When Fe at the Ni position (FeNi) (site 3 of 3) in Ba6Ni5O15 in R32, #155 (1 in 5) is calculated with GGA-PBEsol, the total magnetization of the cell is 4 μB and the largest on-site spin moment is 1.600 μB.
When La6AlBi in P4/mmm, #123 is calculated with r²SCAN, the mean density of states in a window of roughly ±0.4 eV centred on EF is 1.182 states/eV per atom.
We ran HSE on the La5Cu4Zn(110) surface in P4/mmm, #123 (10.2 Å film) and found that its workfunction is 2.83 eV.
We ran r2SCAN+rVV10+SOC on the SrCuBi(11-20) surface in P-6m2, #187 (13.6 Å film) (remark: doubtful: it includes the strain energy of another functional's geometry) and found that its surface energy γ is 0.87 J m⁻².